B2GP-PLYP-D3(BJ)//ωB97X-D3(BJ) run on gas-phase dissociative electron attachment e⁻ + InCl(OEt) → InCl + OEt⁻ (remark: not checked against measurements) finished: thermochemical threshold energy at 0 K = -0.58 eV
scalar-relativistic PBE0 run on lithium–cobalt neutral-atom pair in isolation, lowest state found, impact parameter b = 0, vs. Ecm (remark: not checked against measurements) finished: distance of closest approach (at 1000 eV) = 0.2599 Å, distance of closest approach (at 3000 eV) = 0.1511 Å
rev-vdW-DF2 on r²SCAN+rVV10 geometries run on Mg/1T-HfS2 monolayer with one upper-face S monovacancy (one Mg atom, no substrate) (remark: the same calculation in r2SCAN+rVV10 missed its lab check; may not be converged) finished: energy relative to the free atom (at the transition state for passing through) = 1.46 eV, energy relative to an adatom on the pristine sheet (at the transition state for passing through) = 2.73 eV
rev-vdW-DF2 run on SiClOH on Si-terminated tetragonal WSi2(112) finished: shortest bond from adsorbate Si to surface Si = 2.29 Å, shortest bond from adsorbate Si to surface W = 2.52 Å, O-H bond length within the adsorbate = 0.97 Å, O-Si bond length within the adsorbate = 1.66 Å, Si-Cl bond length within the adsorbate = 2.11 Å
transition-state theory on r²SCAN+rVV10 run on bare W(110) slab, tetrakis(dimethylamido)hafnium adsorbed on a full inhibitor layer of (diethylamino)trimethylsilane (bound by SiMe3(NEt2) → SiC7H18N* + ½ H2; 2.0 per nm²), less one molecule per cell,, 1.48 nm² periodic slab, gas held at 10 Pa (remark: not checked against measurements; with estimated vibrations) finished: log10 of the equilibrium fractional coverage by the intact molecule, ignoring reactions (250 °C) = -1.4
DFT-r2SCAN run on Ga-doped polar orthorhombic ZrO2 (Pca2₁) with Ga on 6.25% of cation sites and charge-compensating vacancies on 1.56% of O sites, mechanically free, single Zr30Ga2O63 SQS, monodomain, long axis as 1, polarization as 3, sign of P taken from the fluorite reference (remark: not checked against measurements) finished: piezoelectric constant d33 = -0.8 pm/V, piezoelectric constant d31 = -3.6 pm/V, piezoelectric constant d32 = -4.2 pm/V, piezoelectric constant d15 = -4.7 pm/V, piezoelectric constant d24 = 14.7 pm/V, piezoelectric constant d33,f of a clamped film (along c) = -3.13 pm/V
DFT-PBEsol run on perovskite LaScO3, (111) film at +2% biaxial strain, space group P21/c, pseudocubic axes a ≤ b ≤ c, single domain at 0 K and fixed strain (remark: not checked against measurements) finished: permittivity between fields of ±1 MV/cm (normal to the film) = 33.3, polarization induced by 1 MV/cm (normal to the film) = 2.86 μC/cm², energy density stored at 1 MV/cm (normal to the film) = 1.43 J/cm³
r²SCAN with a full core hole run on a-InGaZnO4 obtained at a quenching rate of 3 K ps⁻¹, O atom (of a hydroxyl; neighbours Zn at 1.97 Å (which has 4 O), Zn at 2.05 Å (4 O), In at 2.23 Å (6 O); H at 0.988 Å; 0.99 Å from the defect) at interstitial H (charge +1; as a hydroxyl; nearest metals In at 2.3 Å, Zn at 2.4 Å, Zn at 2.4 Å, Ga at 2.7 Å and In at 2.8 Å), broadened by 1 eV, energy scale aligned to the experimental peak of ZnO (remark: such values missed their lab check; a learned potential made the glass; includes a lasting rearrangement of the glass) finished: onset of the O K-edge absorption (where the cross-section reaches 0.25 Mb) = 533.70 eV, centroid of the O K-edge absorption (over 528 to 548 eV) = 539.51 eV, peak energy of the O K-edge absorption (1st of 2 peaks) = 537.5 eV, peak energy of the O K-edge absorption (2nd of 2 peaks) = 539.2 eV
rev-vdW-DF2 run on COH* → CO* + H* on Ru(10-11) (remark: this method missed its lab check) finished: activation barrier from the adsorbed reactant = 0.97 eV
rev-vdW-DF2 run on reaction Ta((CH3)3CN)(N(CH3)2)3(g) + 4 SiH3Cl(g) → TaSi2(s) + CH3C(CH2)CH3(g) + 2 CH3NCH2(g) + 2 SiCl2(g) + 2 HCN(g) + 19/2 H2(g) (remark: this method missed its lab check, putting depositions too far uphill) finished: electronic reaction energy = 9.00 eV, reaction free energy with each gas at 1 bar (200 °C) = 0.30 eV, reaction free energy with each gas at 1 bar (300 °C) = -1.22 eV, reaction free energy with each gas at 1 bar (400 °C) = -2.77 eV
TASK run on interstitial H near the SiO2/Si(110) interface, 0.2 Å on the Si side of interface 1, coordinated by 1 Si at charge +1 and by 1 Si at charge -1 (remark: one site in one model; shallow levels aren't counted; its depth differs with its charge) finished: stable charge with the Fermi level at the VBM of Si = 1 e, stable charge with the Fermi level at the CBM of Si = -1 e
ωB97M-V//ωB97X-D3(BJ) run on gas-phase dissociation GeMe(OMe) → Ge(OMe) + CH3 (remark: not checked against measurements) finished: bond dissociation energy at 0 K = 2.80 eV